Calculated properties

We ran r²SCAN on triclinic La<sub>4</sub>YAl<sub>3</sub>O<sub>12</sub> (P-1, #2) and found that its D<sub>calc</sub> is 6.346 g/cc, its avg. NN distance r<sub>NN</sub> is 2.009 angstrom, its cell parameter a is 5.505 angstrom, its lattice parameter b is 5.539 angstrom, its unit-cell parameter c is 7.873 angstrom and its mean separation ⟨d⟩ between yttrium and its 6 closest neighbors is 2.175 angstrom.